Calculated properties

According to r2SCAN+rVV10, PuMgTlBr6 (P-31c, #163) has a me* of 43.00 m0.